Computed values

- Hf$_2$CN (space group Pmmm, No. 47): TPSS (remark: doubtful: it includes the strain energy of another functional's geometry) energy relative to the Pm ordering -6.393 meV/atom
- ordered PtS$_{0.5}$Se$_{1.5}$ (space group P$\bar{1}$, No. 2): PW91 (remark: doubtful: it includes the strain energy of another functional's geometry) energy relative to the Pm ordering -1.284 meV/atom
- In3GaP3As (space group Ima2): GGA-PBEsol (remark: doubtful: it includes the strain energy of another functional's geometry) energy relative to the Pm ordering -5.313 meV/atom
- TaNbO$_5$ (space group P1, No. 1), P1 ordering, 67% unlike pairs: GGA-PBEsol (remark: doubtful: the cells may differ in a second way, such as a distortion that only some of them made, so their differences needn't come from the stated change) energy relative to the Pm ordering -3.142 meV/atom